First-principles data

Crystal & Symmetry & Case & Theory & Remark & Result \\
\hline
AgCuAl$_3$ & #156 & biaxially strained by -2.4% in the (0001) plane & revPBE & - & DOS within ~0.4 eV of E$_F$ 0.277 states/eV per atom \\
Al2AsSb & R3m & -0.75% biaxial strain in the (0001) plane & LDA & - & strain energy E$_s$ 1.289 meV/atom; mean in-plane stress σ$_∥$ (positive = tensile) -1.035 GPa \\
PdNi$_3$Si$_4$ & #6 & - & rSCAN & doubtful: it includes the strain energy of another functional's geometry & formation enthalpy -0.45 eV per atom \\
LiMgPdSn & F-43m & - & MACE-MPA-0 (machine-learned potential) & without LO-TO splitting & highest optical phonon frequency at Γ 321 cm^-1 \\